First-principles data

amorphous indium-zinc oxide (2:1 In:Zn), O atom (bonded to 3 In at 2.05 to 2.09 Å), defect-free quenched configuration #7
functional: HSE06 on r2SCAN geometries
remark: such values missed their lab check; a learned potential made the glass
¹⁷O NMR quadrupolar coupling parameter C_Q: 3.24 MHz

amorphous In2O3, O atom (bonded to 4 In; 3.42 Å from the defect) at interstitial H (charge +1; as a hydroxyl; nearest metals In at 2.4 Å, In at 2.7 Å, In at 2.8 Å, In at 2.9 Å and In at 3.7 Å)
functional: HSE06 on r2SCAN geometries
remark: such values missed their lab check; a learned potential made the glass; the sign means little, as η is near 1
¹⁷O NMR quadrupolar coupling parameter C_Q: 3.33 MHz

amorphous In-Zn oxide (In:Zn = 1:5), O atom (bonded to 4 Zn; 3.96 Å from the defect) at interstitial H (charge +1; as a hydroxyl; nearest metals Zn at 2.2 Å, Zn at 2.3 Å, Zn at 2.4 Å, Zn at 2.5 Å and Zn at 2.6 Å)
functional: r2SCAN
remark: such values missed their lab check; a learned potential made the glass
¹⁷O NMR quadrupolar coupling parameter C_Q: -1.40 MHz
asymmetry parameter of the nuclear quadrupole interaction: 0.81

amorphous In-Ga-Zn-O (In:Ga:Zn = 1:2:1), O atom (bonded to 3 Ga; 3.64 Å from the defect) at an O vacancy holding one H (charge -1; as H on metal; the missing O was bonded to 1 In, 1 Ga and 1 Zn; nearest metals Ga at 1.8 Å, Zn at 2.1 Å, In at 2.6 Å, Zn at 3.0 Å and Ga at 3.2 Å)
functional: LAK on r2SCAN geometries
remark: such values missed their lab check; a learned potential made the glass; it may ionize in a larger cell; metals trap two of the electrons, and in HSE06 such forms are almost never as stable as charge +1
¹⁷O NMR quadrupolar coupling parameter C_Q: 5.11 MHz

amorphous gallium-zinc oxide (1:1 Ga:Zn), O atom (bonded to 3 Ga and 1 Zn; 3.14 Å from the defect) at an O vacancy holding one H (charge -1; as H on metal; the missing O was bonded to 2 Ga and 1 Zn; nearest metals Ga at 1.2 Å, Ga at 1.7 Å, Zn at 2.7 Å, Ga at 3.5 Å and Zn at 3.6 Å)
functional: LAK on r2SCAN geometries
remark: such values missed their lab check; a learned potential made the glass; metals trap two of the electrons; the sign means little, as η is near 1
¹⁷O NMR quadrupolar coupling parameter C_Q: 3.50 MHz

amorphous InGaZnO4 (cooled at 270 K/ps), O atom (of a hydroxyl; neighbours Zn at 1.97 Å (which has 4 O), Zn at 2.06 Å (4 O), Ga at 2.10 Å (5 O); H at 0.984 Å; 0.98 Å from the defect) at interstitial H (charge +1; as a hydroxyl; nearest metals Zn at 2.3 Å, Zn at 2.5 Å, Ga at 2.7 Å, Ga at 3.0 Å and In at 3.0 Å)
functional: HSE06 on r2SCAN geometries
remark: such values missed their lab check; a learned potential made the glass; the sign means little, as η is near 1
¹⁷O NMR quadrupolar coupling parameter C_Q: -4.38 MHz
asymmetry parameter of the nuclear quadrupole interaction: 0.92

amorphous In-Ga-Zn oxide (In:Ga:Zn = 2:1:1), O atom (bonded to 4 In; 3.34 Å from the defect) at an O vacancy holding one H (charge -1; as H on metal; the missing O was bonded to 1 In, 2 Ga and 1 Zn; nearest metals Ga at 1.6 Å, Ga at 1.6 Å, Zn at 2.1 Å, In at 2.1 Å and In at 3.7 Å)
functional: HSE06 on r2SCAN geometries
remark: such values missed their lab check; a learned potential made the glass; it may ionize in a larger cell; metals trap two of the electrons, and in HSE06 such forms are almost never as stable as charge +1
¹⁷O NMR quadrupolar coupling parameter C_Q: -2.65 MHz

amorphous Ga2O3, O atom (bonded to 3 Ga; 2.96 Å from the defect) at interstitial H (charge -1; as a hydroxyl; nearest metals Ga at 2.5 Å, Ga at 2.6 Å, Ga at 2.9 Å, Ga at 3.2 Å and Ga at 3.2 Å)
functional: HSE06 on r2SCAN geometries
remark: such values missed their lab check; a learned potential made the glass; it may ionize in a larger cell; metals trap two of the electrons
¹⁷O NMR quadrupolar coupling parameter C_Q: 5.92 MHz

amorphous In-Ga-Zn-O (In:Ga:Zn = 1:3:2), O atom (bonded to 1 Ga and 3 Zn; 3.71 Å from the defect) at interstitial H (charge +1; as a hydroxyl; nearest metals Ga at 2.3 Å, Zn at 2.4 Å, Zn at 2.4 Å, Ga at 2.7 Å and Zn at 2.7 Å)
functional: LAK on r2SCAN geometries
remark: such values missed their lab check; a learned potential made the glass
¹⁷O NMR quadrupolar coupling parameter C_Q: 2.75 MHz

amorphous indium-gallium oxide (2:1 In:Ga), O atom (bonded to 4 In; 3.85 Å from the defect) at interstitial H (charge -1; as H on metal; nearest metals In at 1.8 Å, In at 2.0 Å, In at 2.1 Å, Ga at 3.2 Å and In at 3.5 Å)
functional: HSE06 on r2SCAN geometries
remark: such values missed their lab check; a learned potential made the glass; usually not the lowest form at this charge
¹⁷O NMR quadrupolar coupling parameter C_Q: 2.57 MHz

amorphous gallium-zinc oxide (1:5 Ga:Zn), O atom (bonded to 4 Zn; 2.76 Å from the defect) at interstitial H (charge -1; as H on metal; nearest metals Zn at 1.7 Å, Zn at 1.7 Å, Zn at 2.2 Å, Zn at 2.8 Å and Zn at 3.4 Å)
functional: LAK on r2SCAN geometries
remark: such values missed their lab check; a learned potential made the glass; usually not the lowest form at this charge
¹⁷O NMR quadrupolar coupling parameter C_Q: -1.78 MHz

amorphous gallium-zinc oxide (5:1 Ga:Zn), O atom (bonded to 3 Ga at 1.82 to 2.07 Å), defect-free quenched configuration #4
functional: HSE06 on r2SCAN geometries
remark: such values missed their lab check; a learned potential made the glass
¹⁷O NMR quadrupolar coupling parameter C_Q: 5.87 MHz

amorphous In-Ga oxide (In:Ga = 3:1), O atom (bonded to 2 In and 1 Ga; 3.70 Å from the defect) at an O vacancy (charge +2; the missing O was bonded to 3 In; nearest metals In at 2.2 Å, In at 2.3 Å, In at 2.4 Å, Ga at 3.6 Å and Ga at 3.8 Å)
functional: HSE06 on r2SCAN geometries
remark: such values missed their lab check; a learned potential made the glass; includes a lasting rearrangement of the glass
¹⁷O NMR quadrupolar coupling parameter C_Q: 4.58 MHz

amorphous In-Zn oxide (In:Zn = 1:3), O atom (bonded to 4 Zn at 1.90 to 2.02 Å), defect-free, quenched sample 6
functional: r2SCAN
remark: such values missed their lab check; a learned potential made the glass
¹⁷O NMR quadrupolar coupling parameter C_Q: 1.66 MHz
asymmetry parameter of the nuclear quadrupole interaction: 0.65

amorphous In-Ga-Zn-O (In:Ga:Zn = 5:1:3), O atom (bonded to 2 In and 1 Zn at 2.00 to 2.08 Å), defect-free quenched configuration #5
functional: r2SCAN
remark: such values missed their lab check; a learned potential made the glass
¹⁷O NMR quadrupolar coupling parameter C_Q: 5.54 MHz
asymmetry parameter of the nuclear quadrupole interaction: 0.32

amorphous indium-gallium oxide (1:2 In:Ga), O atom (bonded to 2 In and 1 Ga; 3.01 Å from the defect) at an O vacancy (charge +2; the missing O was bonded to 3 Ga; nearest metals Ga at 1.9 Å, Ga at 2.1 Å, Ga at 2.4 Å, Ga at 3.1 Å and In at 3.3 Å)
functional: HSE06 on r2SCAN geometries
remark: such values missed their lab check; a learned potential made the glass
¹⁷O NMR quadrupolar coupling parameter C_Q: 6.11 MHz